InGaAs₂ [Amm2, #38] by PBE+D3 -> calculated gap between filled and empty levels 0.061 eV
Mg₄ZnCdO₆ [Cm, #8] by LAK (remark: doubtful: it includes the strain energy of another functional's geometry) -> energy of mixing from Mg5ZnO6 and ZnCd5O6 in the P31m structure 5.143 meV/atom
Sb₄Se₃Te₃ [P1̄, #2], neutral vacancy on the Sb sublattice (next to 2 Se and 4 Te), 30-atom cell by PBE+D3(BJ) -> mean outward shift of the defect site's first shell of neighbours 0.003 Å, largest shift of a host atom 0.359 Å
MnNi2Ge2 [Cmcm], (001) surface, 4.8 Å film by DFT (LDA) (remark: doubtful) -> surface energy 1.06 J/m2
PtTe [R3̄m, #166] by DFT-PBEsol -> formation energy -0.35 eV/atom
cubic Laves phase yttrium dialuminide, neutral vacancy on the Al sublattice, 24-atom cell by DFT-r2SCAN -> mean outward shift of the defect site's first shell of neighbours -0.018 Å, largest shift of a host atom 0.035 Å
GaAl₅N₆ [P31m, #157] by HSE06@PBE -> calculated band gap 5.13 eV
Al₃GaAs₄ [P4̄3m, #215], neutral vacancy on the Al sublattice, 32-atom cell by DFT-PBEsol (remark: doubtful: the moment doesn't fit the electron count, so bands are partly filled on this k-mesh) -> net spin moment of the cell 1.864 μB, largest spin moment on one atom 0.122 μB
MgCd₃Cu₈ [P4̄m2, #115] by MACE-MPA-0 (machine-learned potential) -> transverse speed of sound in a polycrystal 2.093 km/s, elastic Debye temperature 284.1 K
LiCaMg2 [P4/mmm], neutral B interstitial, 32-atom cell, from the pure elements by DFT-PBE -> formation energy 1.16 eV
Rh₂Al₉, slab model of the (001) surface, about 9 Å thick by DFT-r2SCAN -> work function 4.46 eV
zinc-blende GaAs [F-43m] by DFT-PBEsol -> lattice constant a 5.661 Å [measured: a = 5.65 Å (zincblende, 298 K)]